First-principles data

Calculations on a Si vacancy near the interface of nitridated SiO<sub>2</sub> with the polar faces of 4H-SiC (1.3 Å into the 4H-SiC from interface 2, the C face, (000-1), of 4H-SiC against nitrided SiO2, at a site bonded to 2 C + 2 N) with r²SCAN (remark: one site in one model; a metastable level in HSE06; the defect moves or rebonds away from this site; includes a wider rearrangement of the stack; not converged with the cell's size; the same calculation in HSE06 missed its lab check) yield a thermodynamic charge-state transition energy (+2/+1) measured from the valence band top of 4H-SiC of 1.23 eV and a thermodynamic charge-state transition energy (+1/0) measured from the valence band top of 4H-SiC of 0.96 eV.